DFT results

| compound | symmetry | case | method | remark | result |
|---|---|---|---|---|---|
| TiC | Fm-3m | F bound to the Ti vacancy, F next to 5 Ti and 2 C, host C displaced off the lattice sites | r2SCAN | - | closest F-Ti contact 2.16 Å; closest F-C contact 2.61 Å; F–vacancy distance (vacancy on the nearest ideal C site) 0.14 Å; separation between the fluorine atom and the closest vacant titanium lattice site 2.3 Å |
| reaction Si3H8* → SiH3SiH2* + SiH3* on Si-terminated tetragonal MoSi2(112) precovered with 5.6 I per nm² | - | 1.24 nm² cell | rev-vdW-DF2 | this method missed its lab check on clean surfaces' barriers; the surface itself rearranges; the barrier may be far too high, as the path may not begin at the reactant's lowest pose; the layer rearranges into a higher form than its reference, and a lower one may exist; the search may have missed a lower arrangement of the layer; only an estimate, as no saddle converged | E_TS − E_IS, with the adsorbed reactant as initial state 2.52 eV |
| the reaction Ir(EtCp)(cod)* → Ir(cod)* + (EtCp)* on Ir(111) precovered with 3.7 CO per nm² | - | 1.61 nm² cell, cod: 1,5-cyclooctadiene | rev-vdW-DF2 | this method missed its lab check on clean surfaces' barriers; the barrier may be too high, as the path starts above the reactants' lowest state; DFT didn't follow the whole path; it binds differently on the clean surface; the clean surface's value is doubtful | ΔΔE_TS (covered − clean, each vs. gas phase) 0.21 eV |
| the transition state of the gas-phase protolysis Nb(CH3)3Cl2 + N2H4 → Nb(NH2NH)(CH3)2Cl2 + CH4 | - | singlet path | ωB97X-D3(BJ) | - | unsigned imaginary frequency ν_i 1446 1/cm; niobium–hydrogen interatomic distance for the additional bond joining the reactants 2.07 Å; Mayer bond order of the additional Nb–H bond between the two reactants 0.16; q_Hirshfeld (first reactant fragment) -0.22 e |
| hydroxylated monoclinic HfO2(001), with 7.6 bridging OH per nm², after adding 7.6 HF per nm² | - | one impact of a neutral 50 eV Ar atom, incident along the normal, aimed at a point 0.1 Å from the highest Hf atom, on a line that passes 0.70 Å from F at the top and 1.99 Å from H at the top, slab at 0 K, at the moment of the greatest force on the projectile | RPBE on r2SCAN geometries | not checked against measurements; one trajectory, not a mean | PE vs. resting slab + distant projectile 14.38 eV |
| amorphous indium zinc oxide with an atomic In:Zn ratio of 2:1 | - | O atom (bonded to 4 In; 3.81 Å from the defect) at interstitial H (charge +1; as a hydroxyl; nearest metals In at 2.6 Å, In at 2.7 Å, In at 2.8 Å, In at 2.9 Å and In at 3.0 Å) | r2SCAN | not checked against measurements; a learned potential made the glass; without the cell's charged background, about 0.2 eV higher per unit of positive charge; with the core hole its sign may differ | initial-state contribution to the O 1s binding energy shift from the average over O atoms in the defect-free film 0.06 eV; initial-state contribution to the O 1s binding energy shift, referenced to the same atom with no defect present -0.16 eV |
| ferroelectric o-phase (Pca21) Hf0.5Zr0.5O2 (001) layer between two grounded O-terminated RuO2 (100) contacts | - | 8 cation planes thick, ordered alloy, rutile RuO2 strained to fit the film, abrupt single-domain model, polarization counted from cubic fluorite, with 1/2 H added for each outermost cation at its top interface, polarized away from the top interface | RPBE on r2SCAN+rVV10 geometries | not checked against measurements; sensitive to spin; sensitive to spin in the reference capacitor; the reference film became distorted at an interface | top-contact Schottky barrier for electrons minus that of the stoichiometric contact -0.56 eV |
| amorphous indium zinc oxide with an atomic In:Zn ratio of 1:5 | - | O atom (bonded to 1 In and 3 Zn; 3.51 Å from the defect) at interstitial H (charge -1; as a hydroxyl; nearest metals Zn at 2.5 Å, Zn at 2.6 Å, Zn at 2.6 Å, Zn at 2.7 Å and In at 2.7 Å) | HSE06 on r2SCAN geometries | such values missed their lab check; a learned potential made the glass; it may ionize in a larger cell; metals trap two of the electrons, and in HSE06 such forms are almost never as stable as charge +1; includes a lasting rearrangement of the glass | nuclear quadrupole coupling constant C_Q of ¹⁷O 1.81 MHz |
| amorphous In-Ga-Zn oxide (In:Ga:Zn = 1:1:2) | - | Ga atom (bonded to 4 O; 3.22 Å from the defect) at two interstitial H from a split H2 (charge 0; as one H on metal and a hydroxyl; the metals nearest to either H are Zn at 1.6 Å, Zn at 2.5 Å, In at 2.6 Å, In at 2.6 Å and In at 2.8 Å) | HSE06 on r2SCAN geometries | such values missed their lab check; a learned potential made the glass | nuclear quadrupole coupling constant C_Q of ⁷¹Ga 26.1 MHz |
| amorphous In-Zn oxide (In:Zn = 5:1) | - | O atom (bonded to 2 In and 1 Zn; 1.75 Å from the defect) at interstitial H (charge -1; as a hydroxyl; nearest metals In at 2.6 Å, In at 2.6 Å, In at 2.7 Å, Zn at 2.9 Å and In at 2.9 Å) | LAK on r2SCAN geometries | such values missed their lab check; a learned potential made the glass; it may ionize in a larger cell; metals trap two of the electrons, and in HSE06 such forms are almost never as stable as charge +1; includes a lasting rearrangement of the glass | nuclear quadrupole coupling constant C_Q of ¹⁷O 2.87 MHz |
| MgO | Fm-3m | interstitial nickel (Ni_{i}) diffusion, path: the lowest for long-range travel, charge +2 | HSE06 | a rival form or path lies close; the supercell may bias an open shell's anisotropy; not checked against measurements | lowest principal value of the migration dipole tensor, P_saddle − ⟨P_ground⟩ with the ground state averaged over its orientations (positive when it dilates the lattice) -17.3 eV; intermediate principal value of the saddle-point elastic dipole tensor relative to the orientation-averaged ground state (positive = expansive) 8.7 eV; highest principal value of the activation elastic dipole tensor (saddle point minus orientation-averaged ground state, positive for expansion) 9.9 eV |
| the reaction Ta(NH)I3* + H* → Ta(NH)I2* + HI* on N-terminated ε-TaN(10-11) | - | - | rev-vdW-DF2 | this method missed its lab check; a pose with a barely broken bond is lower; the barrier may be far too high, as the path may not begin at the reactant's lowest pose | activation energy relative to the separately adsorbed reactants 2.50 eV |